Computed values

- MoO2I2 adsorbed on Mo(110) precovered with 14.3 Al per nm², 1.12 nm² cell: rev-vdW-DF2 (remark: it may split as it lands) shortest Mo–Al bond length between adsorbate and surface 2.50 Å, shortest I–Al bond length between adsorbate and surface 2.99 Å, shortest O–Al bond length between adsorbate and surface 1.82 Å, maximum Mo-I bond length within the adsorbate 2.80 Å, maximum Mo-O bond length within the adsorbate 2.26 Å